Calculated properties

Within r²SCAN, an oxygen–oxygen defect pair (Oᵢ–Oᵢ) in α-quartz SiO₂ (defect charge of -2) is found to have a Bader charge on a single O atom at 1.1 Å from the defect centre of -0.83 e, a Bader charge on a single O atom at 1.3 Å from the defect centre of -0.85 e, a Bader charge on a single O atom at 1.4 Å from the defect centre of -1.61 e, a Bader charge on a single Si atom at 1.5 Å from the defect centre of 3.24 e, a Bader charge on a single Si atom at 2.1 Å from the defect centre of 3.22 e and a Bader charge on a single O atom at 2.5 Å from the defect centre of -1.61 e.
Ir on Hf's site in monoclinic HfO2 in P21/c (charge -1) was studied in r²SCAN, where its O Bader charge (mean of 2 atoms, 2.0 Å from defect centre) equals -1.17 e, its net Bader charge of one oxygen atom located 2.1 Å from the center of the defect, for the lower-valued of 2 kinds of site there equals -1.25 e, its Bader charge on a single O atom at 2.1 Å from the defect centre, the higher of 2 distinct values there equals -1.19 e, its O Bader charge (mean of 2 atoms, 2.2 Å from defect centre) equals -1.27 e, its Bader charge on a single O atom at 2.9 Å from the defect centre equals -1.29 e and its Bader charge on a single Hf atom at 3.1 Å from the defect centre equals 2.64 e.
A surface O atom (bonded to H, and to C of the adsorbate; 0.2 Å below the adsorbate-free surface's top heavy atom) beside reacted CF2 (turned into CH2F2O (with H2O from the slab, with no bond to the surface)) on a-Al₂O₃ with OH coverage of 7.2 nm⁻² (adsorbate coverage of 0.90 per nm²) was studied in r²SCAN on r²SCAN+rVV10 geometries (remark: one small patch, and a learned potential made the glass; the surface is metastable, as it has a lower form; other products may be lower), where its ground-state partial charge on O from Bader analysis equals -1.24 e and its final-state Bader charge of O, including the core-hole charge equals -0.89 e.
Within r²SCAN, Al on Ga's site next to a vacancy of In in InGaZnO4 in P2/m (Ga and Zn ordered in rows, charge -3, on the In site with 6 O at 2.15 to 2.21 Å, atom: O with 1 Al at 1.78 Å and 2 In at 2.12 Å, 1.8 Å from the defect) is found to have a ground-state q_Bader(O) of -1.42 e and a change in O Bader charge relative to the perfect crystal of -0.12 e.